With r2SCAN, we obtain for barium pyrosulfate (P-1, #2) a low-frequency dielectric constant of 6.0.

Calculations on RbEu(SO4)2 (C2/c) with r²SCAN and HSE06 yield a low-frequency dielectric constant of 8.6.

Calculations on WMo2Se6 (P3m1, #156) with r²SCAN and r²SCAN+rVV10 yield a low-frequency dielectric constant of 12.1.

Calculations on Ba2Zr3O8 (C2/m, #12) with r2SCAN yield a low-frequency dielectric constant of 17.4.